Computed values

## AlB5Sb6 [P-6m2]
PBE+D4 results
remark: doubtful
density of states N(E) averaged over approximately EF ± 0.4 eV: 0.271 states/eV per atom

## PtNiSn2 [P-3m1]
GGA-PBE results
mass density: 10.62 g/cm³
average nearest-neighbor distance ⟨dNN⟩: 2.655 Å
lattice constant a: 4.094 Å
length of lattice vector c: 5.289 Å
Pt-site bond length averaged over the 8 nearest neighbours: 2.727 Å

## Y2Se2Te, sheet
r²SCAN results
remark: doubtful
E_vac − E_VBM: 6.30 eV

## KMgNiF6 [Imma]
r²SCAN results
maximum site-projected spin moment: 2.190 Bohr magnetons

## TbCoSn [Pnma]
GGA-PBE results
lattice constant a: 7.359 Å
lattice parameter b: 4.607 Å
length of lattice vector c: 7.257 Å

## InAlO3 [R-3c]
GGA-PBE results
calculated E_gap: 2.18 eV

## Heusler TmAu2In [Fm-3m]
GGA-PBE results
net spin moment: 0.34 μB/atom

## PbMgSSe [P3m1]
PET-MAD-S 1.6 (machine-learned potential) results
lowest ω_opt(Γ) (< 0 if imaginary): 56.33 cm^-1

## LiLaAg2 [P4/mmm], +1.6% uniaxial strain along [110]
PW91 results
volume: 23.7 Å³ per atom

## zinc-blende ZnO
GW (G₀W₀@PBE) results
calculated E_gap: 1.57 eV
measured: band gap = 3.27 eV (zinc blende)

## clausthalite (PbSe), -2% biaxial strain in the (001) plane
PBE+rVV10L results
lowest ω_opt(Γ) (< 0 if imaginary): 38.15 cm^-1

## TaNbRu6 [P4/mmm], +0.8% biaxial strain in the (001) plane
DFT-LDA results
remark: doubtful
strain-induced change in total energy: 1.773 meV atom⁻¹

## InGa5P3As3 [Pm]
MS2 results
calculated smallest direct gap: 1.115 eV

## Ni4GeSi3 [Pm], +1.5% uniaxial strain along [100], other dimensions held
GGA-PBE results
calculated E_gap: 0.00 eV

## ScAlGaN3 [C2/c]
GGA-PBE results
compression modulus: 209 GPa

## CoNi2RhAl4 [Fmm2]
PET-OMat-S (machine-learned potential) results
compression modulus: 166 GPa